DFT results

Formula; Case; Theory; Remark; Log10 of the uptake rate on Ru(0001) over that on SiO2 (150 °C)
bare Ru(0001) versus amorphous SiO2 with 4.1 OH per nm²; "initial uptake of tricarbonyl(trimethylenemethane)ruthenium after the inhibitor butanal (100 Pa; a full layer wherever it stays), precursor at 10 Pa"; transition-state theory on rev-vdW-DF2//r2SCAN+rVV10 (no better than guessing on published processes); "this method missed its lab check on sticking probabilities; first steps on ideal surfaces, not a film's selectivity; one patch of a glass that a learned potential made; the reference surface relaxed to a lower form; the slab has a lower form; this approach missed its lab check on selectivity; uptake on Ru(0001) may be too high"; -4.0